First-principles data

formula & space group & system & method & remark & result \\
\hline
InAs & F-43m, #216 & shear plane (111), shear direction [-1-12], remaining stresses zero & r2SCAN & on a k-mesh that may miss the band edges & calculated bandgap under a shear strain of 38.5% 0.00 eV \\
reaction Si3H8* → SiH3SiHSiH3* + H* on Si-terminated tetragonal MoSi2(112) precovered with 3.6 (Cp) per nm² & - & lateral cell area: 1.65 nm² & RPBE//rev-vdW-DF2 & the layer rearranges into a higher form than its reference, and a lower one may exist; the barrier may be too high, as the path starts above the reactants' lowest state; the search may have missed a lower arrangement of the layer & E$_{TS}$ − E(separately adsorbed products) 1.09 eV \\
Ni$_2$Si & Pnma, #62 & migration of the He interstitial & PBEsol on rescaled r²SCAN geometries & not checked against measurements; an unconverged hop may be higher & migration energy for three-dimensional diffusion excluding zero-point energy 0.58 eV; activation energy for three-dimensional migration including r2SCAN zero-point energy 0.53 eV \\
bond scission step IrF$_6$* → IrF$_5$* + F* on the Al/Ir-terminated (110) facet of IrAl decorated with Al adatoms at 3.9 nm⁻² & - & lateral cell area: 1.02 nm² & RPBE//rev-vdW-DF2 & only an estimate, as no saddle converged; the clean surface's value is doubtful; the top lies below the separated reactants or products & difference in gas-referenced transition-state energy between the covered and clean surfaces (covered − clean) -4.27 eV \\
amorphous 2:1:3 indium-gallium-zinc oxide & - & O atom (bonded to 3 In; to 3 In and 1 Zn without the defect; 3.37 Å from the defect) at an O vacancy with one H 3.6 Å away (charge -1; as H on metal; the missing O was bonded to 1 In, 2 Ga and 1 Zn; the metals nearest to the vacant site are Ga at 1.3 Å, In at 1.7 Å, Zn at 2.7 Å, Ga at 3.1 Å and Zn at 3.3 Å) & HSE06 on r²SCAN geometries & such values missed their lab check; a learned potential made the glass; metals trap two of the electrons, and in HSE06 such forms are almost never as stable as charge +1 & ¹⁷O C_Q 3.55 MHz \\
Al3Sc & Pm-3m & randomly placed Pd atoms on Al sites, 12.0 per 100 lattice sites, or 16% of the Al sites, atoms at rest, averaged over directions & PBEsol + Kubo-Greenwood & - & ρ$_{res}$ 93.6 μΩ cm; residual resistivity per unit defect concentration 7.8 μΩ cm per % of sites \\
vapor-phase conversion of TaH$_2$(CH$_3$)Cl$_2$ and SiH$_4$ into TaH$_3$Cl$_2$ and SiH$_3$CH$_3$ by exchange of ligands & - & - & ωB97X-D3(BJ) & - & S(TS) − S(separated reactants) at 298 K and 1 bar on the singlet spin surface -161.7 J/(mol K); ΔZPVE from the separated reactants to the singlet TS 15.1 kJ mol⁻¹ \\
Ru(0001) with 1 ML of H in fcc sites & - & C atom (in C12H33HfN4, which has no bond to the surface; bonded to 2 H, N and C; C-N 1.50 Å, C-C 1.51 Å; one of 3 alike) of reacted Hf(NEtMe)4 (turned into C12H33HfN4 (with H from the slab, with no bond to the surface)), surface coverage 0.63 nm⁻² & r²SCAN+rVV10 & other products may be lower & shortest C–H bond length 1.09 Å; C-H bond length (max) 1.10 Å; height above the topmost non-hydrogen atom of the adsorbate-free surface 3.8 Å \\
N diffusion along the Cu(111)/O-terminated α-quartz SiO$_2$(0001) coincidence interface & - & near-coincidence 4:1 cell, rotated through 0°, SiO$_2$ layer under 2.8% and 2.8% in-plane strain & RPBE & the same calculation in r2SCAN missed its lab check; an idealized interface; some host atoms leave their sites in the lowest form & diffusion barrier of interstitial N along [-101] 0.49 eV; diffusion barrier of interstitial N along [1-21] 0.49 eV \\
β-Ga$_2$O$_3$ & - & Rh$_{Ga}$ center, octahedral Ga site, neutral charge state & HSE06 (partly with r²SCAN force constants) + T-matrix & not checked against measurements & first (lowest) phonon-scattering resonance frequency, from phase shifts, whether sharp or broad 5.2 THz \\
B diffusion along the Σ19 (116)[1-10] symmetric tilt grain boundary in bcc W & - & - & PBEsol & the same calculation in r2SCAN missed its lab check & Q along [1-10] (formation + migration) 1.51 eV \\
amorphous InGaZnO$_4$ surface with 6.9 OH groups per nm² & - & band of the twist of SiH2 bonded to two O (one mode per cell) at the reacting site after the step O-SiH3* + H2O → O-SiH2(OH)* + H2 (earlier: SiH3(NiPr2) binds at O-H and loses NiPr2 as HNiPr2), A$_{cell}$ = 1.2 nm² & rev-vdW-DF2 & such values missed their lab check in r2SCAN+rVV10; one small patch, and a learned potential made the glass; the product may have lower forms & harmonic frequency 724 1/cm \\